Calculated properties

Zr-doped Mo(111) (one substitutional dopant, site 2.5 Å below the surface) by r2SCAN+rVV10 on rescaled rev-vdW-DF2 geometries (remark: the same calculation in rev-vdW-DF2 missed its lab check on pure metals) → substitutional formation energy E_form (Zr supplied by solid zirconium, Mo removed to solid molybdenum) 0.27 eV, energy of the impurity at this site relative to the same kind of site 5.2 Å deep (negative means more stable here) 0.13 eV
Br substituting for one Ti atom at a depth of 5.1 Å in Si/Ti-terminated TiSi(210), lattice constants b < c < a by r2SCAN+rVV10 on rescaled rev-vdW-DF2 geometries (remark: the same calculation in rev-vdW-DF2 missed its lab check on pure metals) → ΔE for host + HBr(g) → host with Br replacing one Ti + ½ H2(g) + Ti(s) 6.29 eV
one Sc_Si substitutional defect at 5.1 Å depth under the C49-TiSi2(021) surface with Si termination, a shortest, c intermediate, b longest axis by BEEF-vdW on rescaled rev-vdW-DF2 geometries (remark: the same calculation in rev-vdW-DF2 missed its lab check on pure metals; the real surface would probably be partly covered by its own adatoms) → substitutional formation energy E_form (Sc supplied by solid scandium, Si removed to solid silicon) 1.37 eV
one Cu_Ti substitutional defect at 4.2 Å depth under the TiN(100) surface by RPBE on rescaled rev-vdW-DF2 geometries (remark: the same calculation in rev-vdW-DF2 missed its lab check on pure metals) → substitutional formation energy E_form (Cu supplied by solid copper, Ti removed to solid titanium) 4.43 eV
(100) face of tungsten with one scandium atom incorporated substitutionally in its first atomic layer by BEEF-vdW on rescaled rev-vdW-DF2 geometries (remark: the same calculation in rev-vdW-DF2 missed its lab check on pure metals) → substitutional formation energy E_form (Sc supplied by solid scandium, W removed to solid tungsten) -2.02 eV, energy of the impurity at this site relative to the same kind of site 4.6 Å deep (negative means more stable here) -2.69 eV
amorphous Ta40W35Si25 with one W atom replaced by P, site average by DFT-r2SCAN (remark: not checked against measurements; a learned potential made the glass; only 2 sites gave a value) → site-substitution energy against elemental bulk P and W -0.45 eV
one Pd_Si substitutional defect in the outermost atomic plane of the h-MoSi2(10-11) surface with Si termination by RPBE on rescaled rev-vdW-DF2 geometries (remark: the same calculation in rev-vdW-DF2 missed its lab check on pure metals) → substitutional formation energy E_form (Pd supplied by solid palladium, Si removed to solid silicon) 0.29 eV, energy of the impurity at this site relative to the same kind of site 4.5 Å deep (negative means more stable here) -1.10 eV
amorphous Ti47N33O20 with one Ti atom replaced by Zr, site average by DFT-r2SCAN (remark: not checked against measurements; a learned potential made the glass) → site-substitution energy against elemental bulk Zr and Ti 0.25 eV
substitutional Ir on one Al site 1.1 Å below the Al-terminated Al3Ti(110) surface by rev-vdW-DF2 (remark: this method missed its lab check on pure metals) → substitutional formation energy E_form (Ir supplied by solid iridium, Al removed to solid aluminum) -0.51 eV, energy of the impurity at this site relative to the same kind of site 4.0 Å deep (negative means more stable here) -0.79 eV
H-doped Pd(100) (one substitutional dopant, site 3.9 Å below the surface), H in a side position in the vacancy, including vacancy formation by RPBE on rescaled rev-vdW-DF2 geometries (remark: the same calculation in rev-vdW-DF2 missed its lab check on pure metals) → ΔE_sub for H replacing Pd, gas-phase ½ H2 and solid Pd references 0.87 eV
stepped Rh(211) with one Rh atom at a depth of 2.2 Å replaced by Nb by BEEF-vdW on rescaled rev-vdW-DF2 geometries (remark: the same calculation in rev-vdW-DF2 missed its lab check on pure metals) → substitutional formation energy E_form (Nb supplied by solid niobium, Rh removed to solid rhodium) -2.11 eV, energy of the impurity at this site relative to the same kind of site 4.5 Å deep (negative means more stable here) -0.44 eV
antisite iridium on the aluminum sublattice of IrAl at 2.2 Å depth from the Al/Ir-terminated (110) surface by rev-vdW-DF2 (remark: this method missed its lab check on pure metals) → substitutional formation energy E_form (Ir supplied by solid iridium, Al removed to solid aluminum) 3.50 eV, energy of the impurity at this site relative to the same kind of site 4.4 Å deep (negative means more stable here) -0.51 eV